Computed values

Within transition-state theory on PBEsol, a single Pt adatom at a B step (with a triangular microfacet) of Zr(0001) (remark: the same calculation in r2SCAN+rVV10 missed its lab check on barriers; the prefactor is assumed, and may be tenfold off) is found to have a step-edge exchange rate per path for adatom descent at 25 °C of 4.1e+06 s⁻¹, a step-edge exchange rate per path for adatom descent at 100 °C of 5.9e+07 s⁻¹, a step-edge exchange rate per path for adatom descent at 250 °C of 1.2e+09 s⁻¹ and a step-edge exchange rate per path for adatom descent at 400 °C of 6.7e+09 s⁻¹.
iPrOH adsorbed on bare hexagonal La2O3(0001) (adsorbed as the whole molecule, 0.83 per square nanometre) was studied in rev-vdW-DF2//r2SCAN+rVV10, where its adsorption energy (negative if bound) equals -0.79 eV.
Within PBEsol ΔSCF on HSE06 geometries, an O atom (bonded to 1 Mg at 2.10 Å and 3 In at 2.10 to 2.23 Å; bonded to the added Mg; 2.4 Å into the bixbyite In2O3 from the interface) at Mg on In's site with added H (charge 0; 3.8 Å into the bixbyite In2O3 from the interface) in a stack of amorphous Al2O3 on bixbyite In2O3(001) (remark: atoms' shifts narrowly missed their lab check; one small model of the interface) is found to have a core-level O 1s binding-energy shift (relative to the mean line inside the bixbyite In2O3 without the defect) of -0.23 eV, an initial-state part of the O 1s shift (relative to the mean line inside the bixbyite In2O3 without the defect) of -0.45 eV and a final-state (screening) part of the O 1s shift (relative to the mean line inside the bixbyite In2O3 without the defect) of 0.22 eV.
An H atom (neighbours In at 1.78 Å (which has 4 O), In at 2.00 Å (4 O); nearest O at 2.22 and 2.64 Å) at interstitial H (charge -1; as H on metal; nearest metals In at 1.8 Å, In at 2.0 Å, Ga at 2.4 Å, Ga at 3.3 Å and Ga at 3.6 Å) in a-In-Ga-O (cation ratio In:Ga = 2:1) was studied in HSE06 on r2SCAN geometries (remark: such values missed their lab check, which had only other elements; a learned potential made the glass; usually not the lowest form at this charge), where its C_Q(²H) equals 0.049 MHz and its asymmetry parameter η of the electric field gradient tensor equals 0.79.
a 3-atom Sn cluster on monolayer WS2 (lowest form found, unreacted with the surface) was studied in PBEsol (remark: the same calculation in r2SCAN+rVV10 missed its lab check; the program warned about an electronic state), where its Eb = (E_slab + n E_atom − E_cluster/slab)/n equals 2.36 eV.
a shorted capacitor of polar (Pca21) Hf0.5Zr0.5O2 (001) on Ti-ended TiN(111) and under Pd(111) (8 cation planes thick, ordered alloy, rock-salt TiN and fcc Pd strained to fit the film, abrupt single-domain model, polarization counted from cubic fluorite, polarized away from the top interface, at the interface that the polarization points away from) was studied in r2SCAN+rVV10 (remark: not checked against measurements; the top electrode is strained by up to 5.4%; the film became distorted at an interface), where its number of contacts from film O to electrode Pd, normalized by interface area equals 11.4 per nm², its shortest contact distance between film O and electrode Pd atoms equals 2.06 angstrom, its average contact length d_avg from oxygen in the film to palladium in the electrode equals 2.14 angstrom, its number of contacts from film Hf to electrode Pd, normalized by interface area equals 11.4 per nm², its shortest contact distance between film Hf and electrode Pd atoms equals 2.85 angstrom and its average contact length d_avg from hafnium in the film to palladium in the electrode equals 3.42 angstrom.
Within transition-state theory on r2SCAN+rVV10 with PBEsol's prefactor, a single Ir adatom on the V(110) surface (remark: this method missed its lab check on barriers; the slab's magnetism may be an artefact) is found to have a hopping rate per path in the easiest direction at 25 °C of 28000 s⁻¹, a hopping rate per path in the easiest direction at 100 °C of 980000 s⁻¹, a hopping rate per path in the easiest direction at 250 °C of 5.7e+07 s⁻¹ and a hopping rate per path in the easiest direction at 400 °C of 5.4e+08 s⁻¹.
The etch step (*N)2(*NH)Si(NH2) + HF(g) + H2O(g) → (*N)2(*NH)SiF + H2O(g) + NH3(g) (HF replacing NH2, with H2O as the proton's relay) on beta-Si3N4 (0001) surface bearing 6.0 NH2 and 6.0 NH per nm² (periodic surface cell, 1.50 nm² in area) was studied in HSE06-D3(BJ)//r2SCAN+rVV10 (remark: r2SCAN+rVV10 missed its lab check on barriers; a lower path may exist), where its reaction barrier with respect to the adsorbed reactant equals 1.31 eV, its saddle-point energy relative to the separated reactants equals -0.07 eV and its Ea,rev (from the adsorbed products) equals 1.69 eV.
Within HSE06, a N_O-Si_Y pair in C-type Y2O3 (charge -1, spin 1/2, on the Y site with 6 O at a mean 2.28 Å, about C1 symmetry, nucleus: Si with 3 O at 1.69 to 1.73 Å and 1 N at 1.74 Å, part of the defect, 3.77 Å from the atom with the most spin) (remark: this charge is never the stable one; the isotropic part lacks core polarization) is found to have a smallest-magnitude principal value of the ²⁹Si hyperfine tensor of -17.2 MHz, an intermediate-magnitude principal value of the ²⁹Si hyperfine tensor of -17.4 MHz and a ²⁹Si HF tensor principal value Aii (largest in magnitude) of -19.8 MHz.
Within rev-vdW-DF2 on r2SCAN+rVV10 geometries, the reaction Si-O + H2O → Si-OH + H-O of one molecule with one Si-O bond in amorphous TiSi2O6 (at one 1.66 Å bond picked for a low transition state, with the attacked Si bonded to 4 O, and the leaving O to 1 Si and 1 Ti at an angle of 142° to the bond) (remark: barely checked against measurements; a learned potential made the glass; other bonds change too; probably about 0.2 eV too low, to judge by coupled cluster on molecules; the search is unsure in glasses with a metal) is found to have an activation energy relative to the molecule's lowest-energy state next to the bond of 0.37 eV.
One impact of a neutral 75 eV Ar atom on bare W(110) surface (arriving at 90° to the surface plane, directed at a point 0.1 Å from the highest tungsten atom, line of approach 0.10 Å from top W and 1.48 Å from W 2.1 Å down from the top, target at 0 K, depths beneath the host's outermost atom, negative toward the vacuum) was studied in r2SCAN molecular dynamics (remark: one trajectory, not a mean), where its ΔPE at 21.7 fs equals 21.80 eV, its ΔPE at 27.2 fs equals 3.93 eV, its ΔPE at 32.3 fs equals 7.82 eV, its ΔPE at 37.3 fs equals 13.70 eV, its ΔPE at 42.3 fs equals 17.53 eV and its ΔPE at 86.8 fs equals 23.68 eV.
An Y_Zr-Y_Zr pair in monoclinic ZrO2 (space group P2_1/c, #14) (charge -1, spin 1/2, about C1 symmetry, nucleus: Zr with 7 O at 2.06 to 2.24 Å, 2.12 Å from the atom with the most spin) was studied in PBEsol on HSE06 geometries (remark: this charge is never the stable one; the isotropic part is numerically unsure by about 3 MHz; the isotropic part lacks core polarization), where its isotropic component of the ⁹¹Zr hyperfine tensor equals 8.25 MHz.
an isolated Al adatom on Cu(100) under 3% biaxial tensile strain was studied in transition-state theory on PBEsol with r2SCAN+rVV10's prefactor (remark: not checked against measurements), where its hopping rate per path in the easiest direction at 25 °C equals 620 s⁻¹, its hopping rate per path in the easiest direction at 100 °C equals 64000 s⁻¹, its hopping rate per path in the easiest direction at 250 °C equals 1.3e+07 s⁻¹ and its hopping rate per path in the easiest direction at 400 °C equals 2.4e+08 s⁻¹.
wurtzite ZnO with Cd on 8.33% of the cation sites ((0001) film at -2% biaxial strain, one quasi-random Zn44Cd4O48 cell, single domain) was studied in PBEsol (remark: not checked against measurements; the gap is narrow, which makes responses unsure), where its e33 piezoelectric coefficient equals 1.06 C/m², its e31 piezoelectric coefficient equals -0.81 C/m², its e15 piezoelectric coefficient equals -0.59 C/m² and its substrate-clamped piezoelectric coefficient (e31,f) equals -1.32 C/m².
near-interface H interstitial in SiO2/Ge(001) (4.2 Å into the Ge from interface 2, bonded to 2 Ge at charge +1, bonded to 1 Ge at charge -1) was studied in HSE06 (remark: one site in one model; its depth differs with its charge), where its net spin moment, q = -1 equals 0.00 μB, its nearest-neighbour distance of the H atom (H–Ge), q = -1 equals 1.547 angstrom and its net atomic charge on the H atom from IAO population analysis, charge state -1 equals -0.05 e.
Within HISS, an O vacancy with added N near the interface of Al2O3 on Ga-terminated GaAs(001) (0.1 Å into the amorphous Al2O3 from interface 1, the upper cation-terminated (001) face of GaAs against Al2O3) (remark: one site in one model; shallow levels aren't counted) is found to have a charge state with minimum formation energy at the GaAs VBM of 0.00 e and a thermodynamically stable charge state at EF = E_CBM in GaAs of -1 e.
Within HISS, Ga on Si's site near the interface of amorphous SiO2 on amorphous InGaZnO4 (0.1 Å into the amorphous SiO2 from interface 1, at a site bonded to 4 O, Fermi level at the VBM of amorphous InGaZnO4, against α-Ga and Si) (remark: one site in one model; not converged with the cell's size; a hybrid's energy for a metal is a doubtful reference; not checked against measurements) is found to have an E_form(q = +1) of 4.87 eV.
a single adatom of Co on Ta(110) with one quarter of its top-layer sites taken by Ir was studied in r2SCAN+rVV10 (remark: the added element's arrangement is assumed), where its energy change when the adatom swaps with a surface atom equals 0.821 eV.
Within optB86b-vdW on r2SCAN geometries, In on Au's site in AuAl2 (space group Fm-3m) (remark: not checked against measurements) is found to have a defect formation energy of dissolved In, chemical potentials fixed by bulk In and bulk Au of 2.29 eV.
Within HSE06, a Tc_Ge center in rutile GeO2 (net spin moment: 1 μB for charge +2, 2 μB for charge +1) (remark: from an extrapolated curve; such barriers missed their lab check, and real ones can be far lower) is found to have a classical barrier to electron trapping by the defect in charge state +2, from configuration-coordinate curves of 2.01 eV.
Within r2SCAN on HSE06 geometries, a Mo_C center in C (space group Fd-3m, #227) (charge 0, spin 1, about Td symmetry, nucleus: C with 4 C at 1.53 to 1.55 Å, 4.38 Å from the atom with the most spin, mean of 12 alike) (remark: in a test radical the isotropic part was over 25% off the all-electron value) is found to have a ¹³C Fermi contact term a of 0.73 MHz and a ¹³C anisotropic hyperfine parameter b (A∥ = a + 2b) of 0.22 MHz.
Within r2SCAN, a Ga_In-Vac_In pair in c-In2O3 (In sites: CN = 6 to O, d_avg = 2.19 Å, and CN = 6 to O, d_avg = 2.19 Å, M = 0 μB (q = -1), 1 μB (q = -2), metastable at q = -1) (remark: a lower electronic state was found; one charge is never the lowest (negative U); one vibration describes it poorly; from an extrapolated curve; such values missed their lab check) is found to have a Huang–Rhys factor S for relaxation in charge state -2 from the geometry of charge state -1 of 110.
Within HSE06-D3(BJ)//r2SCAN+rVV10, the reaction AlCl3(en)* + 3 H* (on O) → Al vacancy holding 3 H + AlCl3(en)(g) (en = ethylenediamine) at a top Al atom (originally bonded to 3 O) on bare alpha-Al2O3(0001) (periodic surface cell, 1.37 nm² in area) (remark: not checked against measurements; a state may be metastable) is found to have an etch product desorption energy of 3.82 eV.
Within DD-PBE0 on HSE06 geometries, a Sc_Hf-H_i pair in monoclinic HfO2 (space group P2_1/c, #14) (charge -1, spin 1/2, about C1 symmetry, nucleus: Hf with 7 O at 2.04 to 2.26 Å, 5.79 Å from the atom with the most spin) (remark: this charge is never the stable one) is found to have an integrated spin magnetization in the atom's Voronoi volume of 0.011 electrons.
Vacancy-assisted palladium migration in TiSi2 (space group Cmcm, #63) (on the Si site, paired with a V_Si, axes a < c < b) was studied in r2SCAN, where its q_Bader(Pd) at the transition state equals -0.63 e, its m_Pd at the TS equals 0 μB, its transition-state relaxation volume equals -2.0 Å^3, its closest Pd-Ti contact in the saddle-point configuration equals 2.60 angstrom and its closest Pd-Si contact in the saddle-point configuration equals 2.61 angstrom.
the reaction of Ta(NH2)3Br2 with NH3 to form Ta(NH2)4Br and HBr in the gas phase was studied in r2SCAN-D4 on a saddle from the learned potential OrbMol-v2 (remark: not checked against measurements; DFT didn't confirm this saddle), where its electronic energy change from the separated reactants to the transition structure on the singlet potential energy surface equals 30.3 kJ/mol.
Within ωB97X-D3(BJ), gaseous MoH(SH)(CO)5 is found to have a μ_tot of 2.11 D.
A Nb_As center in alpha-As2Se3 (site 4e (3 × Se, mean bond length 2.43 Å)) was studied in DD-RSH-CAM, where its nearest-neighbour distance dNN of Nb (neighbour: Se), charge -2 equals 2.36 angstrom and its niobium displacement from the lattice site in the -2 charge state equals 1.30 angstrom.
Within HSE06, N on Si's site next to interstitial O in diamond cubic Si (space group Fd-3m) (net spin 1 μB at charge 0 and 0 μB at charge -1) (remark: from an extrapolated curve; such barriers missed their lab check, and real ones can be far lower) is found to have a hole capture barrier Eb (classical, CCD, initial charge state q = -1) of 0.36 eV.
An O atom (neighbours Ga at 1.82 Å (which has 3 O), Ga at 1.84 Å (4 O); 2.78 Å from the defect) at an O vacancy (charge 0; the missing O was bonded to 1 In and 2 Ga; nearest metals Ga at 1.6 Å, Ga at 1.7 Å, In at 2.0 Å, Ga at 3.0 Å and Ga at 3.3 Å) in amorphous mixed oxide of indium, gallium and zinc in the atomic proportions 1:4:1 was studied in r2SCAN with half a core hole (remark: such values missed their lab check; a learned potential made the glass), where its shift in the O K-edge absorption threshold with respect to the same atom without the defect equals -0.95 eV and its O K-edge XAS spectral centroid relative to that of the same atom in the absence of the defect equals -0.04 eV.
The etch step *GaF + HF(g) → *GaF-F + H (on 1 P) (HF splitting its H-F bond; once the site has reacted with 1 HF) on bare GaP(110) surface (periodic surface cell, 1.25 nm² in area) was studied in r2SCAN+rVV10 (remark: other bonds change too; the product isn't quite the equation's), where its difference in zero-point vibrational energy between the product and the separated reactants equals 0.02 eV.
The reaction Al* + CO(g) → Al(CO)* at a top Al atom (originally bonded to 5 F) on amorphous-phase AlF3 (periodic surface cell, 1.39 nm² in area) was studied in rev-vdW-DF2//r2SCAN+rVV10 (remark: not checked against measurements; a state may be metastable; one site of one small amorphous model), where its reaction energy of ligand uptake equals -0.13 eV.